First-principles data

Si-site W at the symmetric tilt grain boundary with (112) boundary plane and [1-10] tilt axis in C11b WSi2, one antisite atom per 0.82 nm²
functional: DFT (r2SCAN)
remark: not checked against measurements; the antisite atom relaxes over 1 Å off that site
segregation energy from a substitutional site in bulk WSi2 (negative if bound) (most stable site): -2.77 eV